First-principles data

crystal; space group; system; theory; average transverse strain [%]
ordered In0.5Ga0.5N; R3m; uniaxial strain ε = +1.2% along [0001]; DFT-PBEsol; -0.281
ordered Ga0.5Al0.5P; P3m1; uniaxial strain ε = +2% along [0001]; DFT-PBEsol; -0.365
CaC2-type lanthanum dicarbide; -; uniaxial strain ε = +1% along [110]; DFT-PBEsol; -0.161
T2-MgAl2C2; -; uniaxial strain ε = -3% along [11-20]; DFT-PBEsol; 0.841
AlBNP; P3m1; uniaxial strain ε = -0.5% along [11-20]; DFT-PBEsol; 0.083
ordered Mg0.5Zn0.5O; R3m; uniaxial strain ε = +1.5% along [11-20]; DFT-PBEsol; -0.551
AlB2P2As; I-4m2; uniaxial strain ε = +1.5% along [001]; DFT-PBEsol; -0.373
Al3BN2P2; P-4m2; +0.8% uniaxial strain along [001]; DFT (r2SCAN); -0.254
In2AlN3; I-4m2; uniaxial strain ε = +2.4% along [001]; DFT-PBEsol; -0.908
lithium arsenide; P6_3/mmc; uniaxial strain ε = +1% along [0001]; DFT-PBEsol; -0.032
calcite-type cadmium carbonate; -; uniaxial strain ε = +1.5% along [0001]; DFT-PBEsol; -0.411
MgCdS2; P3m1; -1.5% uniaxial strain along [0001]; DFT-PBEsol; 0.494
w-aluminum nitride; -; uniaxial strain ε = +2% along [11-20]; DFT-PBEsol; -0.527
AlBP2; R3m; uniaxial strain ε = +2% along [11-20]; DFT-PBEsol; -0.372
lithium zirconium nitride; P-3m1; uniaxial strain ε = +2% along [11-20]; DFT-PBEsol; -0.388
rhombohedral potassium niobate; R3m; uniaxial strain ε = +1% along [0001]; DFT-PBEsol; -0.209